DFT results

P42/nmc tetragonal ZrO2 containing 6.25% titanium on the metal sites, -1% biaxial strain relative to the polar phase's (001) plane, lowest-energy orientation for this phase, one Zr30Ti2O64 SQS cell by r2SCAN+rVV10 (remark: this method missed its lab check) => mean static dielectric constant at fixed strain 46.7, clamped static out-of-plane κ for a fourfold axis lying in the film plane 64.6, smallest principal value of ε_r^S (static) 18.6, middle principal static relative permittivity at fixed strain 53.8, largest principal static dielectric constant at fixed strain 67.8
rutile TiO2 supercell (8 formula units) containing 1 interstitial H plus 1 Al substituting for Ti, +2% biaxially strained (001) film, most favorable arrangement found, P1 structure, a ≤ b in the ideal rutile setting, single-domain fixed-strain response at 0 K by r2SCAN+rVV10 with PBEsol's Born charges and ε∞ (remark: this method missed its lab check; undoped rutile TiO2 comes out much too soft) => mean static dielectric constant ε_0 105, static dielectric constant perpendicular to the film 145, static dielectric constant along a 88.6, static κ along the b axis 80.4, c-axis static dielectric constant 145
Ce-doped monoclinic ZrO2 (P21/c) with 12.5% of cation sites substituted, unstressed, disorder represented by a single Zr28Ce4O64 quasirandom cell by GGA-PBEsol => mean static dielectric constant at fixed strain 22.3, smallest principal value of ε_r^S (static) 19.0, middle principal static relative permittivity at fixed strain 22.8, largest principal static dielectric constant at fixed strain 25.0
(In, Ta) co-doped rutile TiO2 with 4 In and 4 Ta on Ti sites in 8 formula units, lowest arrangement found, stress-free, space group P-421m, the ideal rutile cell's axes a ≤ b, single domain at 0 K and fixed strain by DFT-LDA (remark: the same calculation in r2SCAN+rVV10 missed its lab check; undoped rutile TiO2 comes out much too soft) => mean static dielectric constant ε_0 27.5, static dielectric constant along a 30.8, static κ along the b axis 30.8, c-axis static dielectric constant 20.8